First-principles data

Crystal; Symmetry; Case; Method; Remark; Result
monoclinic Bi₂Sb₄SeTe₈; C2/m, monoclinic; two-dimensional (2D) nanosheet, 1 layer; SevenNet-0+D3(BJ) (machine-learned potential); -; formation energy per atom -0.13 eV per atom
tetragonal AgNi₅Te₈; I4̄m2, tetragonal; -; r2SCAN+SOC; -; electronic density of states near the Fermi level (within about 0.4 eV) 0.611 states/eV per atom
monoclinic Cd₅ZnS₂Se₄; Cm, monoclinic; neutral missing Cd atom (site 3 of 5), 36-atom cell; DFT (r2SCAN); -; "average outward breathing displacement of the defect's nearest neighbours -0.095 Å; maximum host-atom displacement 0.170 Å"
tetradymite-type Sb₂SeTe₂; -; Bi at the Sb position, 1 in 14; rVV10; -; substitution energy E_sub -0.27 eV
GdPd2Si; Pnma; (100) surface, 3.7 Å film; hybrid DFT (HSE06); doubtful: it includes the strain energy of another functional's geometry; specific surface energy 1.57 J/m^2
rhombohedral BaSrCl₄; R3̄m, rhombohedral; -; GLLB-SC; -; calculated electronic band gap 9.46 eV
AlB2-type MgB2; P6/mmm; Ru substituting for Mg, 1 in 18; r2SCAN+SOC; -; substitution energy E_sub -0.57 eV
AgAlSe2; R-3m; -; TPSS; doubtful: it includes the strain energy of another functional's geometry; formation energy per atom -0.54 eV per atom
hexagonal HfZrSbAs; P6̄m2, hexagonal; (112̄0) slab, 9.7 Å film; DFT (r2SCAN); -; specific surface energy 1.48 J/m^2
monoclinic K₄HClBr₂; P2/m, monoclinic; O at the Cl position, 1 in 4; DFT (r2SCAN); doubtful: differences from other cells or methods may come from unequal k-meshes, smearings or other settings; highest spin moment of any atom 0.968 μB
Pt3In2; P63/mmc; Ag substituting for In (site 2 of 3), 1 in 16; DFT (r2SCAN); -; "unit-cell parameter a 5.600 Å; cell parameter along the c axis 13.87 Å; doped-site bond distance d_avg, averaged over the 6 nearest neighbours 2.776 Å; lattice volume change on a per-atom basis -0.141 %"
monoclinic ZrNbSe₄; P2/m, monoclinic; two-dimensional (2D) nanosheet, 2 layers; rev-vdW-DF2; -; electronic density of states near the Fermi level (within about 0.2 eV) 0.459 states/eV per atom
hexagonal Ti₃In₃Al₂; P6̄2m, hexagonal; (101̄0) slab, 19.2 Å film; MS0; -; electronic density of states near the Fermi level (within about 0.2 eV) 0.588 states/eV per atom
Ti₂Nb; -; (001) slab, about 13 Å thick, with Ta for the outermost Ti; DFT (r2SCAN); -; electronic density of states near the Fermi level (within about 0.2 eV) 1.295 states/eV per atom
tetragonal Ba₂Ca₂As₂O; I4/mmm, tetragonal; neutral missing Ca atom, 35-atom cell; DFT (r2SCAN); -; "average outward breathing displacement of the defect's nearest neighbours 0.174 Å; maximum host-atom displacement 0.241 Å"
orthorhombic Cd₂HgTe₃; Pmn2₁, orthorhombic; In at the Cd position (site 1 of 2), 1 in 8; DFT-PBEsol; -; calculated energy of the lowest unoccupied state relative to the highest occupied state 0.000 eV
hexagonal La₇Rh₃; P6₃mc, hexagonal; Ni at the Rh position, 1 in 12; DFT (r2SCAN); doubtful; net μ_spin per cell 3.095 μB
monoclinic La₂ZnPtO₆; P2₁/c, monoclinic; (010) slab, 8.6 Å film; vdW-DF; doubtful: it includes the strain energy of another functional's geometry; specific surface energy 1.40 J/m^2
monoclinic Fe₅MnCoNi₅; Cm, monoclinic; -; DFT-PBEsol; -; V/N 10.9 Å³/atom
monoclinic K₅H₃F₂; C2/m, monoclinic; (010) slab, 7.7 Å film; DFT-PBEsol; -; CBM depth below vacuum 0.85 eV
TiMo2AlC2; P63/mmc; -; DFT-PBEsol; doubtful: the average over energy may be far from the value at the Fermi level itself, and can even change the other way; electronic density of states near the Fermi level (within about 0.4 eV) 0.438 states/eV per atom
LaYAgZn; P4mm; neutral Ag interstitial, 32-atom cell; rev-vdW-DF2; -; electronic density of states near the Fermi level (within about 0.4 eV) 0.871 states/eV per atom
Zr2VS4Te2; Cm; neutral H interstitial, 27-atom cell; r2SCAN+D3(BJ); -; maximum host-atom displacement 0.260 Å
CsMgTlCl6; P312; (11-20) surface, 6.6 Å film; hybrid DFT (HSE06); -; E_vac − E_VBM 8.06 eV